Computed values

formula  symmetry  system  functional  maximum local spin moment [μ_B]
Sc4YN5  C2/m  neutral Sc vacancy (site 2 of 2), 50-atom cell  r2SCAN meta-GGA  0.421